At the r²SCAN level, TaP (I41md) (remark: not checked against measurements) shows a ballistic conductance per cross-sectional area of the bulk crystal for [001] transport at 300 K of 0.0235 ×10¹⁵ S/m².
According to r2SCAN on rescaled PBEsol geometries, CoAl (Pm-3m) (remark: not checked against measurements) has a ballistic conductance per cross-sectional area of the bulk crystal for [110] transport at 300 K of 0.379 ×10¹⁵ S/m².
At the RPBE on rescaled r2SCAN geometries level, tungsten carbide (WC) (P-6m2) (remark: not checked against measurements) shows a ballistic conductance per cross-sectional area of the bulk crystal for [11-20] transport at 300 K of 0.275 ×10¹⁵ S/m².
At the RPBE on rescaled r2SCAN geometries level, tungsten disilicide (WSi2) (I4/mmm) (remark: not checked against measurements) shows a ballistic conductance per cross-sectional area of the bulk crystal for [100] transport at 300 K of 0.131 ×10¹⁵ S/m².
According to r²SCAN, osmium (Os) (P6_3/mmc) (remark: not checked against measurements) has a ballistic conductance per cross-sectional area of the bulk crystal for [10-10] transport at 300 K of 1.12 ×10¹⁵ S/m².
At the PBEsol on rescaled r2SCAN geometries level, scandium trialuminide (Al3Sc) (Pm-3m) (remark: not checked against measurements) shows a ballistic conductance per cross-sectional area of the bulk crystal for [110] transport at 300 K of 0.576 ×10¹⁵ S/m².
At the PBEsol on rescaled r2SCAN geometries level, Cu (Fm-3m) (remark: not checked against measurements) shows a ballistic conductance per cross-sectional area of the bulk crystal for [001] transport at 300 K of 1.12 ×10¹⁵ S/m².
At the RPBE on rescaled PBEsol geometries level, platinum (Pt) (Fm-3m) (remark: not checked against measurements) shows a ballistic conductance per cross-sectional area of the bulk crystal for [1-21] transport at 300 K of 2.04 ×10¹⁵ S/m².
At the RPBE on rescaled r2SCAN geometries level, rhodium (Rh) (Fm-3m) (remark: not checked against measurements) shows a ballistic conductance per cross-sectional area of the bulk crystal for [1-10] transport at 300 K of 2.26 ×10¹⁵ S/m².
According to PBEsol + non-self-consistent spin-orbit coupling on rescaled r2SCAN geometries, platinum silicide (PtSi) (Pnma) (remark: not checked against measurements) has a ballistic conductance per cross-sectional area of the bulk crystal for [010] transport at 300 K of 0.407 ×10¹⁵ S/m².
According to PBEsol on rescaled r2SCAN geometries, aluminum (Al) (Fm-3m) (remark: not checked against measurements) has a ballistic conductance per cross-sectional area of the bulk crystal for [111] transport at 300 K of 1.48 ×10¹⁵ S/m².
According to r²SCAN, rhodium silicide (RhSi) (Pnma) (remark: not checked against measurements) has a ballistic conductance per cross-sectional area of the bulk crystal for [100] transport at 300 K of 0.117 ×10¹⁵ S/m².